| Compound | Space group | Method | Result |
|---|---|---|---|
| Cu₁₀Ge₃ | P6₃, hexagonal | r2SCAN | average partial charge on copper by Bader partitioning 0.04 e; average partial charge on germanium by Bader partitioning -0.13 e |
| La₂CuIn | P4/mmm, tetragonal | r2SCAN | interband contribution to ε2 at 0.5 eV 32; interband contribution to ε2 at 0.75 eV 28; interband contribution to ε2 at 1 eV 36; interband contribution to ε2 at 1.25 eV 35; interband contribution to ε2 at 1.5 eV 23; interband contribution to ε2 at 2 eV 23 |
| Ag₂Al₁₃ | P1̄, triclinic | r2SCAN | average partial charge on silver by Bader partitioning -1.04 e; average partial charge on aluminum by Bader partitioning 0.16 e |
| Ga2SbTe4Cl7 | P21/c | r²SCAN+rVV10 | average QTAIM atomic volume of Ga 11.0 Å³; average QTAIM atomic volume of Sb 28.9 Å³; average QTAIM atomic volume of Te 36.4 Å³; average QTAIM atomic volume of Cl 32.6 Å³ |
| MgTaB₄ | P6/mmm, hexagonal | r2SCAN | interband contribution to ε2 at 3 eV 10; interband contribution to ε2 at 5 eV 9.5 |
| C₁₀H₈O₂ | P2₁, monoclinic | HSE06 | calculated band gap 3.70 eV |
| Sc₅Se₄S | Immm, orthorhombic | r2SCAN | average partial charge on scandium by Bader partitioning 1.58 e; average partial charge on selenium by Bader partitioning -1.55 e; average partial charge on sulfur by Bader partitioning -1.70 e |
| Ti₂NiPd | Pmm2, orthorhombic | r2SCAN | product of resistivity and electron mean free path along the least favourable axis 24.0 ×10⁻¹⁶ Ω m² |